Calculated properties

FeB-type HfSi(100) slab, slab thickness = 3.5 Å / DFT (PBE) / density of states within about 0.2 eV of the Fermi level 0.878 states/eV per atom
Ga3Te2Se, Sb substituting for Te (site 4 of 4) in a sheet, 12.5% Sb / DFT (PBEsol) / height between the outermost atoms 5.543 Å / mean distance from the doped site to its 3 nearest neighbours 2.665 Å / change in area per atom -1.828 %
Ga6In2Te2SbSe5 in Cm, far configuration / PBE+D3(BJ) / interaction energy of the pair (negative for attraction) 0.465 eV
Cd3ZnAs8 in C222 / DFT (PBEsol) / transverse speed of sound in a polycrystal 1.948 km/s / elastic Debye temperature 225.8 K
NbTaLiNaO6 in R3 / DFT (PBE) / electron effective mass 1.40 m_e
Pb6Sn4Se3STe6 in C2 / DFT (LDA) / volume 29 Å³/atom
GeSb2Te4 in R3m, two-dimensional structure, 1 ML / rev-vdW-DF2 (remark: doubtful) / ionization potential 4.8 eV
SnGe3Si2N8 in Pm, neutral V(Ge) (site 3 of 3), 28 atoms/cell / DFT (PBE) (remark: doubtful) / largest spin moment on one atom 0.354 μB
MoTiS4 in R3m, P(S) (site 2 of 4), 1/16 substitution / DFT (LDA) (remark: doubtful: it includes the strain energy of another functional's geometry) / substitution energy 2.3 eV
Ir3Ag in Pm-3m / DFT (r2SCAN) / computed band gap 0.0 eV
Ga2SeS in R3m / PBE+D3(BJ) / hole mass (harmonic mean over directions) 0.308 m_e
TaHfSe4 in P2/m / PBE+D3(BJ) / lattice constant a 6.079 Å / lattice constant b 3.562 Å / lattice constant c 6.193 Å / density 8.363 g/cm³ / mean distance to the nearest neighbour 2.613 Å / β of the conventional cell 90.11 °
Ga2InBP4 in P3m1, Pb(In), 1/4 substitution / DFT (PBEsol) (remark: doubtful) / density of states within about 0.4 eV of the Fermi level 0.125 states/eV per atom
ReMo2WS8 in Pmm2, neutral S(Mo) (site 1 of 2), 24 atoms/cell / r²SCAN+D3(BJ) (remark: doubtful: the average over energy may be far from the value at the Fermi level itself, and can even change the other way) / density of states within about 0.4 eV of the Fermi level 0.134 states/eV per atom
Mg3Al3InSc2O12 in Cm / LAK (remark: doubtful: it includes the strain energy of another functional's geometry) / formation energy -3.2 eV/atom
CdI2-type MgI2 in P-3m1, two-dimensional structure, 3-layer / r²SCAN+D3(BJ) (remark: doubtful: the result may have an error that comes from the set-up or the analysis) / electron effective mass 0.40 m_e